Simulation summary

## EuMg₂Si₂ [I4/mmm]
r2SCAN results
formation energy: -0.42 eV per atom

## C₁₄H₁₈N₁₂NiO₈ [P1̄]
HSE06 results
calculated minimum direct energy gap: 3.72 eV